At the LAK on r²SCAN geometries level, an O atom (bonded to 1 In, 2 Ga and 1 Zn at 1.85 to 2.21 Å) in amorphous InGaZnO4 (defect-free, quenched sample 6) (remark: such values missed their lab check; a learned potential made the glass) shows a quadrupole coupling C_Q of ¹⁷O of -1.90 MHz.